Compound & Symmetry & System & Functional & Remark & Result \\
\hline
Cd2HgS3 & Imm2 & - & DFT-LDA & - & calculated electronic band gap 0.41 eV \\
Ti3Nb2Al2(0001) surface & R-3m & 13.3 Å film & r2SCAN+rVV10 & - & E_vac − E_F 3.15 eV \\
HfTi3O8 & C222 & neutral O interstitial, 36-atom cell, from the pure elements & r²SCAN & - & E_form 1.24 eV \\
Sc10Sb3As3 & P-62m & neutral Sc-on-Sb antisite (Sc_Sb), 32-atom cell, from the pure elements & GGA-PBEsol & - & E_form 3.68 eV \\
TiGa2F8 & C2/m & Pb on the Ga site (Pb_Ga), 1 in 6 & r²SCAN & - & length of lattice vector a 8.226 Å; unit-cell edge length b 6.833 Å; c lattice constant 5.641 Å; average distance from the dopant site to its 5 nearest neighbors 2.394 Å; change in average atomic volume 8.635 % \\
Rh3Al & Pmmn & - & GGA-PBEsol & - & electronic DOS in a window of about ±0.4 eV centered on the Fermi energy 0.993 states/eV per atom \\
Ta2WMoS8 & P-6m2 & Sb substituting for W, 1 in 4 & vdW-DF-cx & doubtful: it includes the strain energy of another functional's geometry & energy of substitution 5.14 eV \\
KLi6IrO6 & R-3m & neutral interstitial O (O_i), 28-atom cell, from the pure elements & GGA-PBEsol & - & E_form 0.79 eV \\
LaCuHf2N4 & Cmcm & Ba substituting for La, 1 in 6 & r²SCAN & - & length of lattice vector a 3.310 Å; unit-cell edge length b 11.02 Å; c lattice constant 11.21 Å; average distance from the dopant site to its 2 nearest neighbors 2.549 Å; change in average atomic volume 0.832 % \\
Zr2ScFe2Cu & I4mm & - & SevenNet-0 (machine-learned potential) & - & bulk modulus B_0 127 GPa \\
NbMo2Se6 & - & neutral Se monovacancy (V_Se) (next to 3 Mo) in a sheet, 27-atom cell & HSE06+SOC & doubtful & E_vac − E_VBM 5.69 eV \\
Ta2WAl & P4/mmm & - & GGA-PBEsol & - & bulk modulus B_0 207 GPa \\